Simulation summary

Within DFT (r2SCAN), a (110)-oriented surface of CoFe7 (Fmmm) (9.9 Å thick film) is found to have a computed energy band gap of 0.0 eV.

MoTiGe2Si2 (F222) was studied in DFT (PBEsol), where its computed energy band gap equals 0.0 eV.

Within DFT (PBEsol), Sn2V4Nb3 (P-3m1) is found to have a computed energy band gap of 0.0 eV.

Within hybrid DFT (HSE06), CdBaSeSO8 (P1) is found to have a computed energy band gap of 5.5 eV.

A sheet of Hf2ZrTaS8 (C2/m) (1 layer) was studied in HSE06+D3(BJ), where its computed energy band gap equals 0.0 eV.

Within hybrid DFT (HSE06), Cd5S4Se (R-3m) is found to have a computed energy band gap of 0.7 eV.

Hf2MnFe3 (R-3m) was studied in hybrid DFT (HSE06), where its computed energy band gap equals 0.0 eV.

Zr2HfSTe5 (Cm) was studied in rev-vdW-DF2, where its computed energy band gap equals 0.0 eV.

Within DFT (r2SCAN), the (001) surface of Ta3WMo (C2/m) (11.1 Å film) is found to have a computed energy band gap of 0.0 eV.

A (001)-oriented surface of Ag2RhF8 (C2/m) (8.7 Å thick film) was studied in PBEsol+DMFT, where its computed energy band gap equals 0.0 eV.

V5Au (P2/m) was studied in hybrid DFT (HSE06), where its computed energy band gap equals 0.0 eV.

A (110)-oriented surface of rock salt scandium monoselenide (15.3 Å thick film) was studied in DFT (r2SCAN), where its computed energy band gap equals 0.0 eV.